Crystal & Space group & System & Method & Remark & Result \\
\hline
tetragonal intermetallic LuGaSn$_2$ & P4/nmm & - & DFT (PBEsol) & - & formation energy from the elements -0.4 eV atom⁻¹ \\
orthorhombic Ge$_2$PbSSe$_2$ & Imm2 & at 6 GPa & r2SCAN meta-GGA & doubtful & real part of the complex refractive index at 589 nm 5.371 \\
orthorhombic carbon dioxide & Pbcn & at 2 GPa & HSE06+D3 & - & computed smallest valence-to-conduction band gap at the same k-point 8.481 eV \\
rhombohedral CdMgSeTe & R3m & - & PBE0 & - & computed smallest valence-to-conduction band gap at the same k-point 2.460 eV \\
VMoS3Se & P3m1 & - & rVV10 & - & formation energy from the elements -0.9 eV atom⁻¹ \\
Sc4SiGeTe2 & P2/m & - & MACE-MPA-0 (machine-learned potential) & - & formation energy from the elements -1.0 eV atom⁻¹ \\
monoclinic iridium mercury selenide IrHgSe$_4$ & P2/m & - & r2SCAN meta-GGA & - & density of states within about 0.2 eV of the Fermi energy 0.449 states/eV per atom \\
trigonal intermetallic Fe$_3$Cu$_2$ & P$\bar{3}$m1 & - & DFT-LDA & doubtful: it includes the strain energy of another functional's geometry & formation energy from the elements 0.6 eV atom⁻¹ \\
orthorhombic F$_2$I$_2$Ru & Cmmm & - & HSE06 hybrid DFT & not the ground state & net magnetic moment μ 0.4 μB/atom \\
KAlSe2 & I4/mcm & - & HSE06 hybrid DFT & - & V/N 27 Å³/atom \\
triclinic C$_7$H$_7$ClO$_4$ & P$\bar{1}$ & +4.5% biaxial strain in the (010) plane & HSE06+D3 & - & computed electronic band gap 4.0 eV \\
orthorhombic C$_4$GeS$_2$SiTi$_8$ & Imm2 & at 16 GPa & DFT (PBEsol) & - & V/N 12 Å³/atom \\
monoclinic magnesium nickel silicide Mg$_2$Ni$_2$Si$_3$ & C2/m & - & DFT (PBEsol) & - & formation energy from the elements -0.4 eV atom⁻¹ \\
trigonal S$_2$Se$_6$Sn$_3$W & P3m1 & - & DFT-LDA & - & density of states within about 0.4 eV of the Fermi energy 0.260 states/eV per atom \\
orthorhombic intermetallic Ru$_4$NiCu$_3$Al$_8$ & Amm2 & - & r2SCAN meta-GGA & - & a 3.002 Å; lattice parameter b 5.844 Å; unit-cell edge length c 23.68 Å; volumetric mass density 6.950 g/cm3; mean nearest-neighbour distance 2.538 Å \\
SrCo4P3 & P4/mmm & - & r2SCAN meta-GGA & - & computed electronic band gap 0.0 eV \\
tetragonal intermetallic Ru$_3$CoNiAl$_5$ & P4mm & at 8 GPa & HSE06 hybrid DFT & - & density of states within about 0.2 eV of the Fermi energy 0.287 states/eV per atom \\
Fe3Sn & P63/mmc & +1% biaxial strain in the (10-10) plane, other dimensions held & DFT (PBEsol) & - & mean nearest-neighbour distance 2.502 Å; d$_{min}$(Fe–first shell) 2.441 Å; longest Fe bond length in the first coordination shell 2.957 Å \\
tetragonal intermetallic MnAlSn & P4/nmm & spins up-down-up-down & WC & - & maximum atom-resolved spin moment 2.334 Bohr magnetons; E − E(FM start) 149.4 meV per Mn atom \\
hexagonal strontium nickel copper arsenide Sr$_2$NiCuAs$_2$ & P$\bar{6}$m2 & - & HSE06 hybrid DFT & - & V/N 22 Å³/atom \\
monoclinic magnesium tantalum oxide MgTa$_5$O$_{12}$ & C2 & - & r2SCAN meta-GGA & - & avg. 1NN shell distance (Ta site) 1.952 Å \\
trigonal CdGeO$_6$Te & P$\bar{3}$1m & -1% biaxial strain in the (0001) plane & r2SCAN+D3(BJ) & - & V/N 12 Å³/atom \\
cubic intermetallic MgTaCo$_2$ & Fm$\bar{3}$m & on the lattice of MgZrCo2 & WC & - & density of states within about 0.2 eV of the Fermi energy 0.528 states/eV per atom; Fermi velocity averaged over the Fermi surface 3.337 10⁵ m/s; electron spin polarization in an energy window around E$_F$ 63.08 %; maximum atom-resolved spin moment 0.577 Bohr magnetons \\
trigonal AlAsSSi & P3m1 & +1% biaxial strain in the (0001) plane, other dimensions held & rev-vdW-DF2 & - & computed electronic band gap 1.1 eV \\